First-principles data

According to r2SCAN, a Cl–C defect pair (Cl$_{C}$–C$_{Si}$) in 4H-silicon carbide (4H polytype, charge state 0, point group Cs) has a mean separation of the defect's carbon atom from 3 neighbouring carbon atoms of 1.615 Å and a total spin magnetic moment of 1 Bohr magnetons.